Crystal & Space group & System & Functional & Remark & Spin density integrated over the atom's Voronoi cell [electrons] \\
\hline
monoclinic HfO2 & P21/c & F on O's site next to Si on Hf's site, charge 0, spin 1/2, on the O site with 3 Hf at a mean 2.08 Å, about C1 symmetry, nucleus: O with 1 Si at 1.72 Å and 2 Hf at 2.12 to 2.13 Å, 1.72 Å from the atom with the most spin & r2SCAN on HSE06 geometries & - & 0.047 \\
4H-silicon carbide & #186 & Mg-B pair (Mg_{Si}–B_{Si}), 4H polytype, charge 0, spin 3/2, on the quasi-cubic site of Si and the quasi-cubic site of Si, about C1 symmetry, nucleus: C with 3 Si at 1.85 to 1.87 Å and 1 Mg at 2.15 Å, 3.63 Å from the atom with the most spin & r2SCAN on HSE06 geometries & the ground state is unsure & 0.349 \\